First-principles data

ordered Ta$_{0.5}$Nb$_{0.5}$MoAl$_{6}$ in No. 47, -3.6% [100] uniaxial strain, lateral dimensions fixed by revTPSS -> density of states within about 0.4 eV of the Fermi energy 0.349 states/eV per atom
PdAu$_{4}$Cu$_{3}$Sn$_{4}$ in No. 12, -3.6% [001] uniaxial strain, lateral dimensions fixed by r2SCAN+SOC -> density of states within about 0.4 eV of the Fermi energy 0.309 states/eV per atom